First-principles data

Q: What does rev-vdW-DF2 give for O atom adsorbed on Mo(110) at an O precoverage of 9.1 nm⁻² (simulation cell of 1.75 nm² in the surface plane)?
A: The nearest surface Mo distance from adsorbate O is 2.00 Å.

Q: What does r2SCAN+rVV10 give for Hf(OEt)4 adsorbed on bare β-Mo2N(001) (adsorbed without dissociation, 0.69/nm²) (remark: the surface is metastable, as it has a lower form)?
A: The minimum O-Mo distance between adsorbate O and surface Mo is 2.16 Å, the largest change in Hf-O bond length on adsorption is 0.170 Å, the largest change in C-O bond length on adsorption is 0.020 Å and the largest change in C-H bond length on adsorption is 0.015 Å.